Co13Pt3 (P-6m2); r²SCAN+rVV10; heat of formation: 0.0 eV/atom
NdCr3(BO3)4 (R32); r²SCAN+U; mean free path at which the normalized cumulative κ_ph reaches 0.5 at 300 K in r²SCAN+U BTE calculations: 19.2 nm; four-phonon contribution to the total scattering rate of heat-carrying phonons at 300 K (BTE, r2SCAN+U): 14.3 %